Simulation summary

When an anti-K2NiF4-type Ca4P2O(100) slab (4.5 Å thick) is calculated with PBE+D3(BJ) (remark: doubtful: it includes the strain energy of another functional's geometry), the surface energy per unit area is 0.94 J/m2. We ran DFT (r2SCAN) on the point defect Ga_Y[0] in Ga2Y (P6/mmm, hexagonal) (Ga-rich limit, 24-atom supercell) and found that its formation energy is 1.66 eV. When WTe2 (Pmn21) is calculated with PBE+rVV10L, the density of states within about 0.4 eV of the Fermi energy is 0.295 states/eV per atom. When a (100) thin film of Pd3Pt2 (film thickness ~8 Å, {211}-oriented with respect to the parent cubic axes) is calculated with DFT (LDA), the theoretical electronic band gap is 0.00 eV. When the point defect V_Mo[0] in MoWS2Se2 (P-6m2, hexagonal) (pure-element reservoirs, 24-atom supercell) is calculated with DFT (LDA), the formation energy is 7.01 eV. We ran DFT (PBEsol) on the point defect V_B[0] (site 4 of 5) in Al3B5N8 (Cm, monoclinic) (supercell size: 32 atoms) and found that its net spin magnetization integrated over the cell is 1.063 μ_B and its largest single-site spin moment (m_max) is 0.233 μ_B. We ran DFT (PBE) on Te substituting for Br in InBr (Cmcm) (1 in 12) and found that its substitution energy E_sub is 1.66 eV. When a L12 Tl3La(111) slab (Pm-3m, cubic) (8.3 Å thick) is calculated with PW91, the electron work function is 3.51 eV. We ran PBE0@PBE on a beta-Si3N4(0001) slab (7.3 Å thick) and found that its CBM depth below vacuum is 3.12 eV. Experiment gives Si3N4 (amorphous) an electron affinity of 2 eV. When Cs2Ga2Te3S (P1) is calculated with MS2 (remark: doubtful: it includes the strain energy of another functional's geometry), the alloy formation enthalpy from the C2/c parent compounds CsGaS2 and CsGaTe2 is 14.30 meV per atom. We ran DFT (PBE) on a MnP-type PtSi(010) slab (7.3 Å thick) and found that its surface energy per unit area is 1.41 J/m2. When a NbHf2N3(001) slab (Cmcm, orthorhombic) (4.5 Å thick) is calculated with DFT (LDA), the electron work function is 2.78 eV. We ran optB88-vdW on Au5CuSn6 (P-3m1) and found that its theoretical electronic band gap is 0.00 eV. We ran DFT (r2SCAN) on the (11-20) surface of gamma-MoC (P-6m2) (7.3 Å film) and found that its electron work function is 4.24 eV. Measurements on MoC (phase not stated) find a work function of 3.8 eV. We ran HSEsol on the (010) surface of In3GaN4 (Cm) (5.2 Å film) and found that its VBM depth below vacuum is 6.00 eV. We ran rev-vdW-DF2 on a neutral Sb vacancy (site 1 of 2) in GeBi2Sb2Te7 (P3m1) (36-atom cell) and found that its theoretical largest spacing between adjacent energy levels near the Fermi level is 0.378 eV and its theoretical HOMO-LUMO gap is 0.000 eV. When the (10-11) surface of Ba2N (R-3m) (6.7 Å film) is calculated with AM05, the density of states within about 0.2 eV of the Fermi energy is 0.412 states/eV per atom. We ran DFT (PBE) on AlInNSb (R3m, rhombohedral) and found that its unit cell dimension a is 3.944 Å and its c is 19.84 Å. When an In2NP(11-20) slab (P3m1, trigonal) (7.6 Å thick) is calculated with PBEsol+D3(BJ), the theoretical electronic band gap is 0.71 eV. When Ga substituting for Ge (next to 3 S) in Ge2SSe (Pmn21) (1 in 16) is calculated with rev-vdW-DF2, the unit cell dimension a is 3.744 Å, the cell length b is 10.65 Å, the c is 4.449 Å, the average distance from the impurity site to the 3 nearest atoms is 2.480 Å and the relative change in volume per atom is -0.620 %. We ran PBE0@PBE on an Al2GeSiO7(010) slab (Cm, monoclinic) (3.9 Å thick) (remark: doubtful: the cell's symmetry or starting geometry may have kept it from a lower structure) and found that its VBM depth below vacuum is 7.45 eV. We ran DFT (PBEsol) on Te substituting for Sb (4-fold site) in beta-SbO2 (C2/c) (1 in 12) and found that its substitution energy E_sub is 2.27 eV. We ran DFT (PBEsol) on an InLiO2(11-20) slab (R-3m, rhombohedral) (4.8 Å thick) and found that its CBM depth below vacuum is 3.94 eV. We ran DFT (PBE) on B6AsP2Sb3 (P31m, trigonal) and found that its E_form is 0.18 eV per atom.